Within PBEsol + dilute-defect thermodynamics, an added Y atom in Al2Y [Fd-3m] (having taken the site of one Al, which it pushed off) (remark: not checked against measurements) is found to have an effective defect formation energy in the stoichiometric compound at low temperature of 4.83 eV.

Within G0W0@ωB97X-D3(BJ)//ωB97X-D3(BJ), gaseous Ir(O)H2 (name: dihydridooxoiridium) (remark: not checked against measurements) is found to have an IE of occupied level 7, numbered from the top with degenerate levels merged of 13.0 eV, an IE of occupied level 8, numbered from the top with degenerate levels merged of 13.0 eV, an IE of occupied level 9, numbered from the top with degenerate levels merged of 13.8 eV, an IE of occupied level 10, numbered from the top with degenerate levels merged of 14.3 eV, an IE of occupied level 11, numbered from the top with degenerate levels merged of 14.7 eV and an IE of occupied level 12, numbered from the top with degenerate levels merged of 14.9 eV.

Within PBEsol on r2SCAN geometries, cobalt diffusing by the vacancy mechanism in CHf [Fm-3m, no. 225] (Hf sublattice, paired with V_Hf, rich limits at the elemental references or the onset of spontaneous vacancy formation, other compounds not considered) (remark: the same calculation in r2SCAN missed its lab check; a lower path may be missing; diffusion in real samples may be far faster) is found to have an Ea for diffusion, equilibrium cv, Hf-rich of 10.49 eV and an Ea for diffusion, equilibrium cv, C-rich of 9.27 eV.

Within r2SCAN with a full core hole, an O atom (neighbours Ga at 1.87 Å (which has 4 O), Ga at 1.91 Å (4 O), Ga at 1.93 Å (4 O); 1.81 Å from the defect) at an O vacancy (charge +2; the missing O was bonded to 2 Ga and 2 Zn; nearest metals Ga at 2.2 Å, Ga at 2.4 Å, Zn at 2.5 Å, Zn at 2.7 Å and Ga at 3.0 Å) in amorphous gallium-zinc oxide (5:1 Ga:Zn) (1 eV line broadening, absolute energy scale set by the measured peak of ZnO) (remark: such values missed their lab check; a learned potential made the glass; includes a lasting rearrangement of the glass) is found to have an O K-edge XANES onset energy at σ = 0.25 Mb of 533.28 eV, a centre of gravity of the oxygen K-edge X-ray absorption spectrum over 528–548 eV of 538.45 eV, an E_peak (O K-edge XAS, peak 1 of 2) of 534.4 eV and an O K-edge photoabsorption peak location (no. 2 of 2) of 537.8 eV.

The etch step (*O)3SiF + SF4(g) → (*O)2SiF2 + *OSF3 (SF4 breaking the Si-O back bond) on a-SiO2 (4.1 OH/nm²) (central Si with r(Si–F) = 1.58 Å and r(Si–O) = 1.60, 1.61, 1.63 Å before reaction, scissile bond 1.60 Å, A_cell = 1.45 nm²) was studied in r2SCAN+rVV10 (remark: not checked against measurements; one patch of a glass that a learned potential made; one site of one small amorphous model; the reference surface relaxed to a lower form; the surface is metastable, as it has a lower form), where its reaction energy from separated reactants to product at the most favorable site found equals -1.71 eV.

Li on Hf's site in HfO2 [Pca21] was studied in r²SCAN, where its Q_Bader(Li), q = +3 equals 0.91 e.

Within GGA-PBEsol, H diffusion along the Σ5 (001) twist grain boundary in bcc Mo (remark: the same calculation in r2SCAN missed its lab check) is found to have an energy of substitutional H relative to the lowest-energy H configuration there of 1.58 eV and a relative stability of the H interstitial (energy above the lowest-energy H state there) of 0.00 eV.

P replacing Ru at the coincidence heterointerface of RuAl(110) and the Ti-terminated (111) face of TiN (1 solute per 1.64 nm², 13:21 surface unit cell match, twist angle 11.3°, TiN strain 1.7% and -1.2%) was studied in r²SCAN (remark: not checked against measurements; an idealized interface, with no sites tried inside the TiN; a lower, rearranged form isn't counted), where its E_seg,min (from a substitutional site in bulk RuAl, negative if bound) equals -0.64 eV.

Within r²SCAN, interstitial helium (He_i) in rutile O2Sn [P42/mnm, no. 136] (lowest-energy state along the hop path) (remark: not checked against measurements) is found to have an Ω_rel at q = 0 of 2.5 Å^3.

The band of the Zn-O stretch of OH bonded to two Zn (one mode per cell) at the reacting site after the step O-AlCl2* + H2O → O-AlCl(OH)* + HCl (earlier: AlCl3 monomer binds at O-H and loses Cl as HCl) on amorphous InGaZnO4 with a surface OH density of 6.9 nm⁻² (cell covering 1.2 square nanometres) was studied in rev-vdW-DF2 (remark: such values missed their lab check in r2SCAN+rVV10; one small patch, and a learned potential made the glass; the product may have lower forms; less sure, as it couples to atoms that were held), where its harmonic frequency equals 376 cm⁻¹.

Within RPBE//r2SCAN+rVV10, the reaction Si-H* + InEt3 → Si-InEt2* + C2H6 (ligand exchange on a hydrogen-ended surface) on Si(100)-(2×1), with one H on each dimer atom (1.18 nm² cell) (remark: not checked against measurements) is found to have an activation energy Ea measured from the adsorbed state of 1.12 eV, a ΔE‡ relative to separated reactants of 1.55 eV, a reverse activation energy relative to the adsorbed products of 2.04 eV and a maximum rise in energy from any state to a later one on the full reaction and desorption profile of 1.55 eV.

the surface reaction CH3CH2I_ads → CH2CH2I_ads + H_ads on Ru(0001) with 2.9 × 10¹⁴ cm⁻² of preadsorbed CH2CHCH2 (1.02 nm² of surface per periodic cell) was studied in RPBE//rev-vdW-DF2 (remark: the clean surface's value is doubtful), where its change in transition-state energy from the clean surface, with both energies relative to the gas equals 1.83 eV.

A complex of magnesium at the silicon position and silicon on the nitrogen site (MgSi–SiN) in β-N4Si3 [P63/m, no. 176] (charge -1, on the N site with 3 Si at 1.73 Å, atom: Mg with 4 N at 1.92 to 2.50 Å and 1 Si at 2.50 Å, part of the defect) was studied in PBEsol ΔSCF on r2SCAN geometries (remark: such values missed their lab check, which had only other elements; the frozen core may make Mg's shifts 10 to 20% too large), where its ΔEB(Mg 2p) relative to Mg_Si (q = -2) equals 1.14 eV.

Within r2SCAN on HSE06 geometries, a complex of tin at the gallium position and a vacancy on the gallium sublattice (SnGa–VGa) in cubic AsGa (charge -1, spin 1/2, about C1 symmetry, nucleus: As with 3 Ga at 2.45 to 2.46 Å, with the most spin) (remark: probably depends on the cell's size; sensitive to the k-mesh; the isotropic part lacks core polarization; in a test radical the isotropic part was over 25% off the all-electron value) is found to have a ⁷⁵As isotropic hyperfine coupling constant a_iso of 342 MHz and an axial component T of the As-75 hyperfine tensor (A∥ = a_iso + 2T) of 133 MHz.

The reaction Zr(dmae)2* + Hdmae(g) → Zr(dmae)3* + H* (on O) (dmae = 2-dimethylaminoethoxide) at a top Zr atom (originally bonded to 6 O) on adsorbate-free m-ZrO2(-111) (simulation cell with a 1.33 nm² cross-section parallel to the surface) was studied in rev-vdW-DF2//r2SCAN+rVV10 (remark: not checked against measurements; a state may be metastable; crowded by its periodic images), where its ligand-uptake reaction energy equals -0.97 eV.

an O vacancy near the interface of orthorhombic HfO2(100) on amorphous Al2O3 (z = 1.3 Å into a-Al2O3 (z = 0 at interface 1), bonding neighbors: 3 Al) was studied in HISS (remark: one site in one model; a metastable level in HSE06; the same calculation in HSE06 missed its lab check), where its Et − EV (+1/0, o-HfO2) equals 4.01 eV.

Within PBE0-D3(BJ)//ωB97X-D3(BJ), the reactant complex of the gas-phase protolysis Si(CH3)2(N(CH3)2)(OH) + H2O → Si(CH3)(N(CH3)2)(OH)2 + CH4 (singlet state) (remark: not checked against measurements) is found to have a relative enthalpy at 298 K (vs. separated reactants) of -33.5 kJ mol⁻¹.

An ordered monolayer of the alkyne C12H5F17 (R-C≡CH → RCC* + ½ H2, R = 1H,1H,2H,2H-perfluorodecyl) on bare Pt(111) substrate (2.5 molecules/nm², 1 per cell) was studied in BEEF-vdW on rev-vdW-DF2 geometries (remark: this kind of calculation missed its lab check; such changes were mostly too negative), where its work function shift relative to the uncoated surface equals -0.53 eV.

Within r²SCAN, AlSb (space group F-43m) doped with C to 1.1×10²¹ cm⁻³ (6.25% substitution of Sb) (ordered neutral dopants, lattice constants fixed at pristine r2SCAN+rVV10 values) (remark: not checked against measurements) is found to have a Δ(E_VBM − EF) on switching on spin-orbit coupling for the pristine host in the rigid-band approximation (RBA) at the same p-type carrier density of 0.159 eV.

Interstitial tin (Sn_i) in c-BN (lowest-energy state along the hop path) was studied in r²SCAN (remark: a rival form or path lies close; not checked against measurements), where its trace of the relaxation volume tensor for q = +2, EF at the VBM equals 27.2 Å^3 and its trace of the relaxation volume tensor for q = +2, EF at the CBM equals 28.3 Å^3.

HCHO* dissociating to CH2* + O* on Rh(111) at 2.5 Me-amd/nm² (1.57 nm² cell, Me-amd: N,N'-dimethylacetamidinate) was studied in r2SCAN+rVV10//rev-vdW-DF2 (remark: the same calculation in rev-vdW-DF2 missed its lab check on clean surfaces' barriers; any barrier to entering the layer is left out; the slab's lower magnetic state isn't used), where its transition-state energy relative to the gas-phase reactant equals -0.28 eV.

Ti replacing Ni at a (011) twin boundary in NiSi (MnP-type) (1.51 solute atoms/nm²) was studied in r2SCAN + Landauer transport (remark: this method missed its lab check on pure metals' clean boundaries; may not be converged), where its additional specific resistance due to the solute equals 0.080 fΩ m², its areal resistance equals 1.92 fΩ m², its average probability of electron reflection equals 51.9 % and its G/A (Landauer) equals 0.2706 ×10¹⁵ S/m².

Within HSE06 ΔSCF on r2SCAN geometries, a complex of boron at the aluminum position and hafnium at the aluminum position (BAl–HfAl) in 2H-AlN (charge -1, atom: N with 1 B at 1.67 Å, 2 Al at 1.89 Å and 1 Hf at 2.07 Å, 1.7 Å from the defect) (remark: such values missed their lab check; the ground state's spin is unsure) is found to have a N 1s core-level shift (CLS) referenced to the ideal bulk crystal of -0.47 eV.

NSc [Fm-3m, no. 225] (under uniaxial tension along [100], all other stress components relaxed) was studied in r²SCAN (remark: this method missed its lab check; in r2SCAN an instability sets in before the peak), where its theoretical tensile strength, taken at the first true-stress peak equals 24.1 GPa and its ratio of theoretical strength to Young's modulus (σth/E) equals 0.065.

amorphous Ti38B25N37 with one Ti atom replaced by Ge (sample mean, one value per site) was studied in r²SCAN (remark: a learned potential made the glass), where its QTAIM charge of Ge equals 0.51 e, its Bader region volume of the Ge atom equals 16.1 Å^3, its magnetic moment of Ge equals 0 Bohr magnetons and its shortest Ge–X distance (X = any atom) equals 1.96 angstrom.

Within LC-ωPBE-D3(BJ)/SMD//B3LYP-D4, the aqueous cleavage of the Si-O bond of Si(OH)3-OSi(OH)3 (a cluster model of SiO2) by acid hydrolysis with H3O⁺ (6 further explicit waters, etchant at 1 mol/L, associative path) (remark: this method missed its lab check; in ωB97M-V/SMD it lies below a neighboring minimum, so is no barrier from that side; probably too high, as the hydronium must stay beside the bond) is found to have a free energy of the Si–O bond-forming transition state TS1 relative to the isolated reactants at 25 °C of 59.9 kJ mol⁻¹.

Ru(chd)(CO)3 adsorbed on Ru/Si-terminated CsCl-type RuSi(110) precovered with 12.9 Si per nm² (1.7 nm² cell, chd: 1,3-cyclohexadiene) was studied in optB88-vdW//rev-vdW-DF2 (remark: the same calculation in rev-vdW-DF2 missed its lab check on clean surfaces; the clean surface was searched harder than the layer; it binds differently on the clean surface), where its coverage-induced change in adsorption energy from the clean surface (positive if weaker) equals 0.96 eV.

An ordered monolayer of the sulfonic acid C18H38O3S (R-SO3H → RSO3* + ½ H2, R = octadecyl) on bare Au(111) (4.58 molecules per nm², 1 per cell) was studied in BEEF-vdW on rev-vdW-DF2 geometries (remark: not checked against measurements; without the herringbone reconstruction), where its ΔE_rxn per molecule (vs uncoated surface + gas, negative if favourable) equals -0.90 eV and its Φ_bare equals 5.33 eV.

Within HSE, interstitial hydrogen close to the interface of m-HfO2(001) with amorphous SiO2 (distance to interface 2 = 0.2 Å, in a-SiO2, CN(O) = 1 at q = +2, CN(Hf) = 1 and CN(Si) = 1 at q = -1) (remark: one site in one model; a metastable level; includes a wider rearrangement of the stack; its rebonding leaves an atom further out short of a bond; the H stays a proton, with its electrons on the stack's own atoms; this method missed its lab check) is found to have a (0/-1) charge transition level above the a-SiO2 VBM of 4.29 eV and a depth of the (0/-1) defect level below the conduction band edge of amorphous SiO2 of 3.18 eV.

Within LAK on r2SCAN geometries, an O atom (bonded to 2 In and 1 Ga; 2.51 Å from the defect) at an O vacancy (charge +2; the missing O was bonded to 1 In, 1 Ga and 2 Zn; nearest metals Ga at 2.5 Å, In at 2.6 Å, Zn at 2.6 Å, Zn at 3.4 Å and Ga at 3.5 Å) in amorphous mixed oxide of indium, gallium and zinc in the atomic proportions 1:2:1 (remark: such values missed their lab check; a learned potential made the glass) is found to have a ¹⁷O quadrupolar coupling constant C_Q of 5.57 MHz.

A complex of sulfur at the oxygen position and a vacancy on the oxygen sublattice (SO–VO) in zincite (OZn) (charge +1, spin 1/2, about Cs symmetry, nucleus: O with 4 Zn at 1.93 to 2.00 Å, 1.93 Å from the atom with the most spin, mean of 2 alike) was studied in DD-PBE0 on HSE06 geometries (remark: this charge is never the stable one), where its a_iso(¹⁷O) equals -12.8 MHz, its ¹⁷O anisotropic HFCC A_aniso (A∥ = A_iso + 2A_aniso) equals -4.34 MHz, its ¹⁷O CQ equals -1.49 MHz and its integrated spin magnetization in the atom's Voronoi volume equals 0.026 electrons.

An O atom (in C3H8AlO2; bonded to H and Al; accepting an H bond from O) of the adsorbed product of the step O-AlMe(OiPr)* + H2O → O-Al(OH)(OiPr)* + CH4 (earlier: AlMe2(OiPr) monomer binds at O-H and loses Me as CH4) on La2O3(0001) (hexagonal, hydroxylated, 10.0 OH/nm²) (adsorbate coverage of 0.83 per nm²) was studied in r2SCAN ΔSCF on r2SCAN+rVV10 geometries (remark: not checked against measurements; one of several forms of this termination; the surface is metastable, as it has a lower form; the product may have lower forms), where its initial-state term of ΔEB(O 1s) relative to O attached to 2 H in H2O gas equals -1.71 eV.